Simulation summary

Magnesium on a gallium site at an antiphase domain boundary lying on (110) in gallium monoarsenide (GaAs) (F$\bar{4}$3m, no. 216) (translated along the interface relative to the ideal geometry, total charge -1) was studied in PBEsol on rescaled r2SCAN geometries (VASP) (remark: not checked against measurements; the reference site may not be converged), where its E$_{seg}$ at the site nearest the fault plane, negative for binding equals 0.524 eV and its segregation energy at the lowest-energy site near the fault (negative = bound) equals -0.098 eV.
Within RPBE on r2SCAN geometries, In substituting for Cu at the (111) coherent twin boundary in copper (Cu) (Fm$\bar{3}$m, no. 225) (remark: not checked against measurements) is found to have an E$_{seg}$ at the site nearest the fault plane, negative for binding of -0.037 eV.
Substitutional As on the Si site at the (6,2) double Shockley stacking fault on the (0001) plane in carborundum (SiC) (P6$_3$mc, no. 186) (4H polytype, Zhdanov symbol read towards the Si-terminated face, charge state q = +1) was studied in HSE06 on r2SCAN geometries (VASP) (remark: not checked against measurements; uncertain by about 0.01 eV from the potential step across the fault), where its energy change on moving the guest from a bulk cubic site on its lower-energy side of the polar fault to the site nearest the fault plane (negative if bound) equals 0.087 eV and its energy change on moving the guest from a bulk cubic site on its lower-energy side of the polar fault to the lowest-energy site near the fault (negative if bound) equals 0.020 eV.
Aluminum on a gallium site at an antiphase domain boundary lying on (110) in gallium(III) antimonide (GaSb) (F$\bar{4}$3m, no. 216) (charge state 0) was studied in r2SCAN (VASP) (remark: not checked against measurements), where its E$_{seg}$ at the site nearest the fault plane, negative for binding equals 0.143 eV and its segregation energy at the lowest-energy site near the fault (negative = bound) equals 0.004 eV.